DFT results

We ran r²SCAN on the Co₂Ga₂Ta₃(001) surface (I4/mmm, tetragonal) (slab: large) and found that its adsorption energy of F by r2SCAN is -1.60 eV.
We ran r²SCAN on the AgHf₃S₁₈Ti₆(0001) surface (P3̄m1, trigonal) (slab: large) and found that its adsorption energy of F by r2SCAN is 0.09 eV.